First-principles data

- Ti16B31C (P-6m2, No. 187): DFT-r2SCAN volume 8 Å³/atom
- La4Ge2N (I4/mmm, No. 139): DFT-r2SCAN density 6.11 g/cm³, energy above competing phases 67 meV/atom, cohesive energy 5.07 eV/atom, states at Fermi level 0.51 per eV per atom